[r2SCAN+rVV10] hydroxylated α-cristobalite SiO2(101) (single silanols, 4.9 OH/nm²), loss peak (mostly the O-H stretch of hydrogen-bonded OH bonded to Si; the higher in wavenumber of 2 such) in the infrared difference spectrum (after less before, reacting groups only, field normal to the surface, 20 cm-1 line width) of the step Ta-O-H* + HfCl4 → Ta-O-HfCl3* + HCl (earlier: TaCl5 binds at O-H and loses Cl as HCl, then H2O replaces the grafted group's Cl with OH, releasing HCl (four times)), 1.6 nm² surface cell (remark: not checked against measurements; the product may have lower forms): infrared intensity lost (per cell, as that of one line of the same height) = 14 km/mol